Simulation summary

Ti2In (Cmcm) by r²SCAN => E_form -0.2 eV per atom
MnCr3Se8 (R-3m) by r2SCAN+rVV10 => E_form -0.7 eV per atom